{"formula": "SiO2/Si(001) stack", "case": "O atom (bonded to 2 Si at 1.63 Å with an angle of 128°; 1.5 Å from the defect's centre; 1.8 Å into the amorphous SiO2 from the interface) at a regular Si-Si bond with added 2 F (charge 0; 1.1 Å into the amorphous SiO2 from the interface) in a stack", "xc": "hybrid DFT (HSE06)", "remark": "one small model of the interface; atoms move off their sites", "intrinsic-atomic-orbital (IAO) charge of O (ground state) [e]": -0.92}